First-principles data

With DD-PBE0 on HSE06 geometries, we obtain for Mg on Ga's site next to Zn on Ga's site in wurtzite GaN (P63mc) (charge -1, spin 1/2, about C1 symmetry, nucleus: Ga with 4 N at 1.94 to 1.96 Å, 4.86 Å from the atom with the most spin) a quadrupole coupling eQVzz/h of ⁶⁹Ga of -3.64 MHz and a net spin on the atom (in its Voronoi cell) of 0.004 electrons.